{"formula": "GeTe", "sg": "R3m", "case": "polar rhombohedral structure, in tension along [2-1-13], other stresses relaxed", "xc": "r²SCAN", "energy relative to the unstrained structure at 1% tensile strain [meV/atom]": 0.3, "energy relative to the unstrained structure at 2.5% tensile strain [meV/atom]": 1.5, "energy relative to the unstrained structure at 5% tensile strain [meV/atom]": 5.0, "energy relative to the unstrained structure at 7.5% tensile strain [meV/atom]": 9.8, "energy relative to the unstrained structure at 8.8% tensile strain [meV/atom]": 12.5, "energy relative to the unstrained structure at 9.4% tensile strain [meV/atom]": 13.9}
{"formula": "monoclinic HfO2", "case": "Lu_Hf–Li_i center, charge +1, spin 1/2, about C1 symmetry, nucleus: O with 3 Hf at 2.06 to 2.14 Å, 2.65 Å from the atom with the most spin", "xc": "PBEsol on HSE06 geometries", "¹⁷O A_iso [MHz]": -4.79, "anisotropic ¹⁷O hyperfine coupling constant b (A∥ = a + 2b) [MHz]": -14.5, "¹⁷O quadrupole coupling constant [MHz]": 1.07, "∫(ρ↑ − ρ↓) dV over the atom's Voronoi cell [electrons]": 0.092}
{"formula": "AlN(10-10), with one OH on each top Al and one H on each top N", "case": "band of the bend of OH bonded to Al (mixed with the Al-O stretch of OH bonded to Al; the higher in wavenumber of 2 such; one mode per cell) at the reacting site after the step O-H* + MoO2Cl2 → O-MoO2Cl* + HCl, 0.9 nm² cell", "xc": "PBEsol", "remark": "not checked against measurements; the product may have lower forms", "out-of-plane IR intensity per cell [km/mol]": 2.3}
{"formula": "clean Si(001)-2×1", "case": "band of the bend of GeH bonded to three Si (2 modes per cell) at the reacting site after the step SiH2Cl2(g) → SiHCl2* + H* (at neighbouring atoms of two dimers in one row (bare Ge and bare Ge)), 2.4 nm² cell", "xc": "r2SCAN+rVV10", "remark": "not checked against measurements; the product may have lower forms", "out-of-plane IR intensity per cell [km/mol]": 0.0}
{"formula": "HfZrO4", "sg": "Pc", "case": "N on O's site next to Ta on Hf's site, polar orthorhombic phase, Hf and Zr in alternate (001) planes, charge -1, spin 1/2, on the O site with 2 Hf and 2 Zr at a mean 2.19 Å, about C1 symmetry, nucleus: O with 1 Ta at 2.07 Å, 1 Zr at 2.13 Å and 1 Hf at 2.15 Å, 2.07 Å from the atom with the most spin", "xc": "HSE06", "¹⁷O A_iso [MHz]": 4.35, "anisotropic ¹⁷O hyperfine coupling constant b (A∥ = a + 2b) [MHz]": -2.81, "¹⁷O quadrupole coupling constant [MHz]": 2.41, "quadrupolar asymmetry parameter ηQ": 0.28, "∫(ρ↑ − ρ↓) dV over the atom's Voronoi cell [electrons]": 0.034, "local s-channel spin population (PAW-sphere projection) [electrons]": -0.001}
{"formula": "H-covered InP(001)-2×2", "case": "reaction Sb2(g) → Sb2* (adsorption of a growth species), one H on each dimer, 1.39 nm² cell", "xc": "RPBE//r2SCAN+rVV10", "remark": "not checked against measurements", "energy of adsorption (negative = bound) [eV]": -0.37}
{"formula": "ZrO2:Sc (12.5 cat%) in the monoclinic P21/c phase with compensating V_O on 3.12% of sites", "case": "on a (001) polar-phase template at +2% epitaxial strain, in its own energetically favored orientation, one Zr28Sc4O62 quasirandom configuration", "xc": "r2SCAN+rVV10", "average Z*_Born(Sc) [e]": 3.91, "average Z*_Born(Zr) [e]": 5.23, "average Z*_Born(O) [e]": -2.61}
{"formula": "the aqueous cleavage of the W-O bond of WO2(OH)-OWO2OH (a cluster model of WO3) by H2SO4", "case": "3 further explicit waters, etchant at 1 mol/L, its parts already together, a path on which the metal first binds the new group", "xc": "ωB97M-V/SMD//B3LYP-D4", "remark": "this method missed its lab check; includes the metal's uptake of water; the metal may hold too few waters; forms with a further bridge, which can be much lower, were left out", "Gibbs free energy of the reactant complex relative to the separated reactants at 25 °C [kJ/mol]": -28.1, "G(TS1) − G(separated reactants) for W–O formation at 25 °C [kJ/mol]": -22.6, "ΔG of the first intermediate (bond unbroken, new non-aqua ligand on the metal) vs. separated reactants at 25 °C [kJ/mol]": -35.3, "ΔG_TS2 relative to the free reactants (W-O bond forming, T = 25 °C) [kJ/mol]": -22.1, "Gibbs free energy of the second intermediate (bond intact, new non-water ligand on the metal) relative to the separated reactants at 25 °C [kJ/mol]": -47.4, "ΔG(separated reactants → W-O cleavage TS3) at 25 °C [kJ/mol]": -11.0}
{"formula": "ZnSe", "sg": "F-43m, no. 216", "case": "tensile axis ∥ [110], all other σij = 0", "xc": "r²SCAN", "transverse strain along [001] at 15% tensile strain [%]": -10.0, "transverse strain along [001] at 17.5% tensile strain [%]": -11.8, "transverse strain along [001] at 20% tensile strain [%]": -13.8, "transverse strain along [001] at 22.5% tensile strain [%]": -15.7, "transverse strain along [001] at 25% tensile strain [%]": -17.6, "transverse strain along [001] at 27.5% tensile strain [%]": -19.4}
{"formula": "bare Ru(0001)", "case": "ordered monolayer of the thiol C6HF5S (R-SH → RS* + ½ H2, R = pentafluorophenyl), 3.17 molecules per nm², 2 per cell", "xc": "r2SCAN+rVV10 on rev-vdW-DF2 geometries", "remark": "not checked against measurements", "φ (uncoated substrate) [eV]": 5.17}
{"formula": "initially bare W(100), after adsorbing 5.0 F per nm²", "case": "removal of one surface atom as WF(g), 0.80 nm² cell", "xc": "r2SCAN+rVV10", "remark": "not checked against measurements; an upper bound; r2SCAN+rVV10's magnetism here may be an artefact", "removal energy of the most easily removed site found, with surface species providing any ligands [eV]": 8.56}
{"formula": "amorphous SiO2 with a surface OH concentration of 4.1 × 10¹⁴ cm⁻²", "case": "etch step (*O)3SiF + HBr(g) → (*O)2SiBrF + *OH (HBr breaking the Si-O back bond), fourfold-coordinated Si, initially 1.58 Å from F and 1.60/1.61/1.63 Å from its O neighbors, 1.63 Å bond dissociates, 1.45 nm² simulation cell", "xc": "transition-state theory on HSE06-D3(BJ)//r2SCAN+rVV10 with a CCSD(T) cluster correction", "remark": "r2SCAN+rVV10 missed its lab check on barriers; one patch of a glass that a learned potential made; one site of one small amorphous model; the reference surface relaxed to a lower form; the surface is metastable, as it has a lower form", "decadic logarithm of the barrier-crossing frequency per vacant site in s⁻¹ from the gas at 1 Torr and 25 °C": -19.3, "decadic logarithm of the barrier-crossing frequency per vacant site in s⁻¹ from the gas at 1 Torr and 250 °C": -10.0, "decadic logarithm of the barrier-crossing frequency per vacant site in s⁻¹ from the gas at 1 Torr and 600 °C": -4.9, "log10 of the rate constant in s⁻¹ for passage from the adsorbed state through the TS at 25 °C": -14.7, "log10 of the rate constant in s⁻¹ for passage from the adsorbed state through the TS at 250 °C": -3.4, "log10 of the rate constant in s⁻¹ for passage from the adsorbed state through the TS at 600 °C": 2.5}
{"formula": "interstitial oxygen near the interface between amorphous Al2O3 and the underlying amorphous InGaZn4O7", "case": "charge-dependent bonding (+1: 1 Ga + 2 Zn, -2: 3 Ga), 5.7 Å within a-InGaZn4O7 from interface 1", "xc": "HSE06", "remark": "one site in one model; the defect moves or rebonds away from this site", "net magnetic moment (spin only) in charge state 0 [Bohr magnetons]": 0.00, "nearest-neighbour distance of the O atom (O–Ga), q = 0 [Å]": 1.789, "intrinsic atomic orbital charge, O atom, q = 0 [e]": -1.12}
{"formula": "amorphous InGaZnO4", "case": "In atom (neighbours O at 2.12, 2.13, 2.14, 2.16, 2.19 and 2.24 Å; nearest metal Zn at 3.05 Å; 2.8 Å from the defect) at interstitial H (charge +1; as a hydroxyl; nearest metals Ga at 2.3 Å, In at 2.5 Å, Zn at 2.5 Å, In at 2.8 Å and In at 3.4 Å)", "xc": "HSE06 ΔSCF on r2SCAN geometries", "remark": "not checked against measurements; a learned potential made the glass; includes a lasting rearrangement of the glass; without the cell's charged background, about 0.2 eV higher per unit of positive charge", "In 3d binding energy relative to the average for indium in the defect-free film [eV]": -0.65}
{"formula": "β-ZrF4(100)", "case": "reaction Zr* + 4 F* + 2 CH3CN(g) → Zr vacancy + ZrF4(CH3CN)2(g) at a top Zr atom (originally bonded to 6 F), 1.54 nm² cell", "xc": "ωB97M-V//r2SCAN+rVV10", "remark": "not checked against measurements", "ΔE_overall per atom removed [eV]": 2.21}
{"formula": "Al(CH3CH(CH2)CH3)2Cl adsorbed on Al/Cu-terminated θ-CuAl2(101)", "xc": "rev-vdW-DF2", "ZPE change on adsorption [eV]": -0.01, "net atoms-in-molecules (AIM) charge of the adsorbate [e]": -0.29, "work function change upon adsorption at one adsorbate per 1.88 nm² [eV]": -0.02, "maximum harmonic vibrational wavenumber of the adsorbate [1/cm]": 3000}
{"formula": "O vacancy with added H and OH near the interface of SiO2 on Si(001) (model 3)", "case": "1.8 Å into the a-SiO2 from interface 1", "xc": "r²SCAN", "remark": "one site in one model; shallow levels aren't counted; a lower structure may be missing; its depth differs with its charge", "stable defect charge state q from VBM to CBM of Si [e]": 0.00}
{"formula": "w-InN", "case": "Ta_In center, net charge +2 per defect, number density 1 x 10^20/cm^3, scattering by free charge carriers excluded", "xc": "PBEsol (partly with r2SCAN force constants) + T-matrix and Boltzmann transport", "remark": "the same calculation in r2SCAN missed its lab check on dopants that give free carriers; the defect's scattering is probably a little low; from a small supercell, whose images affect the defect strongly; the host's gap nearly or wholly closes in this functional", "mean inverse phonon lifetime at 0.5 THz from defect-induced force-constant changes alone [ns⁻¹]": 0.0091, "mean inverse phonon lifetime at 1 THz from defect-induced force-constant changes alone [ns⁻¹]": 0.17, "mean inverse phonon lifetime at 1.5 THz from defect-induced force-constant changes alone [ns⁻¹]": 1.1, "mean inverse phonon lifetime at 2 THz from defect-induced force-constant changes alone [ns⁻¹]": 4.4, "mean inverse phonon lifetime at 3 THz from defect-induced force-constant changes alone [ns⁻¹]": 28, "mean inverse phonon lifetime at 4 THz from defect-induced force-constant changes alone [ns⁻¹]": 49}
{"formula": "gas-phase ion-pair formation e⁻ + SnH(NMe2)2 → SnH(NMe2)⁻ + NMe2⁺ (rearranged) + e⁻", "xc": "B2GP-PLYP-D3(BJ)//ωB97X-D3(BJ)", "remark": "not checked against measurements", "Eth (thermochemical, 0 K) [eV]": 6.18}
{"formula": "the aqueous oxidation of the Si-C bond of SiF3-CH2SiH3 (a cluster model of SiC or SiCO) by HO2⁻", "case": "3 further explicit waters, etchant at 1 mol/L, multistep oxidation", "xc": "ωB97M-V/SMD//B3LYP-D4", "remark": "this method missed its lab check; the change with temperature is unreliable; probably too high, as this functional overestimates saddles with a long O-O bond", "ΔG‡ at 80 °C (maximum rise in G from the reactants or any prior on- or off-path minimum) [kJ/mol]": 132.8, "decadic logarithm of the Eyring–Polanyi rate per bond in s⁻¹ at 80 °C with etchant at 1 mol dm⁻³": -6.8}
{"formula": "Se-doped 3C-SiC (F-43m) with 6.25% of the C sites substituted (3.0×10²¹ cm⁻³)", "case": "neutral dopants on a regular lattice, r2SCAN cell of the dopant-free crystal, SOC off", "xc": "LAK on r2SCAN geometries", "remark": "not checked against measurements", "electron Fermi energy (EF − Ec) from the unperturbed host band structure at the same carrier concentration [eV]": 1.380, "N(EF) of the undoped host with rigid bands filled to the same electron concentration [per eV per cm³]": 8.2e+21}
{"formula": "adsorbed H2 on the mixed Ru/Si-terminated (110) surface of CsCl-type RuSi with a precoverage of 14.4 H atoms per nm²", "case": "A = 0.97 nm²", "xc": "rev-vdW-DF2", "remark": "this method missed its lab check on clean surfaces; it binds differently on the clean surface", "change in adsorption energy relative to the clean surface (positive = weaker binding) [eV]": 0.28}
{"formula": "clean Ta(110) surface", "case": "C atom (in C2H6Ga; bonded to 3 H and Ga) of the adsorbed product of the step GaMe3 → GaMe2* + Me*, adsorption density 0.81 nm⁻²", "xc": "r2SCAN+rVV10", "remark": "the product may have lower forms", "d(C–H) [Å]": 1.09, "d(C–Ga) [Å]": 1.96, "z − z(top heavy atom of the adsorbate-free surface) [Å]": 4.0}
{"formula": "gas-phase formation of BBrCl2 and HBr from BBr2Cl and HCl by protonolysis", "xc": "ωB97X-D3(BJ)", "reaction entropy ΔSr (298 K, 1 bar) [J/(mol K)]": 0.4, "ZPE contribution to the enthalpy of reaction [kJ/mol]": -0.3}
{"formula": "bare Ir(111) surface", "case": "ordered monolayer of the phosphonic acid C12H11O3P (R-PO(OH)2 → RPO3H* + ½ H2, R = biphenyl-4-yl), coverage 4.49 molecules nm⁻², 2 per surface cell", "xc": "BEEF-vdW on rev-vdW-DF2 geometries", "remark": "not checked against measurements", "φ (uncoated substrate) [eV]": 5.72}
{"formula": "amorphous indium gallium zinc oxide with an atomic ratio of In:Ga:Zn = 2:3:1", "case": "O atom (neighbours In at 2.08 Å (which has 5 O), Ga at 2.11 Å (5 O), In at 2.14 Å (5 O), Zn at 2.14 Å (4 O); 2.79 Å from the defect) at an O vacancy (charge +2; the missing O was bonded to 1 In, 1 Ga and 1 Zn; nearest metals Zn at 2.3 Å, In at 2.4 Å, Ga at 2.6 Å, In at 3.0 Å and In at 3.2 Å)", "xc": "LAK with a full core hole on r2SCAN geometries", "remark": "such values missed their lab check; a learned potential made the glass; includes a lasting rearrangement of the glass", "O K-edge onset energy relative to that of the same atom in the defect-free cell [eV]": -0.48, "O K-edge absorption centroid shift relative to the same atom without the defect [eV]": -0.69}
{"formula": "bimolecular gas-phase exchange TiHI3 + SiH4 → TiH2I2 + SiH3I", "xc": "r2SCAN-D4//ωB97X-D3(BJ)", "remark": "not checked against measurements; the saddle lies below the separated products", "activation enthalpy ΔH‡ at 298 K for the singlet pathway from isolated reactants [kJ/mol]": 72.3}
{"formula": "H2 adsorbed on Rh(111) precovered with 2.5 Me-amd per nm²", "case": "1.57 nm² cell, Me-amd: N,N'-dimethylacetamidinate", "xc": "r2SCAN+rVV10//rev-vdW-DF2", "remark": "the same calculation in rev-vdW-DF2 missed its lab check on clean surfaces; it may split as it lands; the slab's lower magnetic state isn't used", "surface binding energy of the adsorbate, Eb (negative if bound) [eV]": -0.53}
{"formula": "Ga vacancy point defect near the junction of GaN(0001) and Al0.25Ga0.75N lattice-coherent with it in the plane", "case": "4.2 Å into the GaN from interface 2, the N face, (000-1), of GaN against Al0.25Ga0.75N, at a site bonded to 4 N, Fermi level at the VBM of GaN, against α-Ga", "xc": "r²SCAN", "remark": "one site in one model; a broken-symmetry spin state; not checked against measurements", "formation energy, charge state +1 [eV]": 7.39}
{"formula": "the gas-phase ion-pair formation e⁻ + MoO2Cl2(thf) → MoO2Cl(thf)⁺ + Cl⁻ + e⁻", "case": "thf: tetrahydrofuran", "xc": "ωB97M-V//ωB97X-D3(BJ)", "remark": "not checked against measurements", "Eth (thermochemical, 0 K) [eV]": 6.78}
{"formula": "CH3OH adspecies on the Al termination of NiAl(100)", "xc": "detailed balance with unit sticking on RPBE//rev-vdW-DF2", "remark": "the same calculation in rev-vdW-DF2 missed its lab check on binding energies", "log10 of the desorption rate constant in s⁻¹ at 200 °C": 11.3, "log10 of the desorption rate constant in s⁻¹ at 300 °C": 12.1, "log10 of the desorption rate constant in s⁻¹ at 400 °C": 12.6}
{"formula": "amorphous indium gallium zinc oxide with an atomic ratio of In:Ga:Zn = 1:2:1", "case": "Zn atom (bonded to 4 O; 1.86 Å from the defect) at an O vacancy (charge 0; the missing O was bonded to 1 In and 2 Zn; nearest metals Zn at 1.6 Å, In at 1.6 Å, Zn at 1.9 Å, Ga at 3.4 Å and Ga at 3.6 Å)", "xc": "HSE06 on r2SCAN geometries", "remark": "such values missed their lab check; a learned potential made the glass", "⁶⁷Zn NMR quadrupolar coupling parameter C_Q [MHz]": -22.7}